Calculated properties

Tl2CuZnF6 in I4/mmm, #139 by DFT (r2SCAN) => m_e* (∥ ab) 17 m0